| Crystal | Symmetry | Method | Volume [Å³ per atom] |
|---|---|---|---|
| InO<sub>3</sub>Sc | #155 | MACE-MPA-0 (machine-learned potential) | 13 |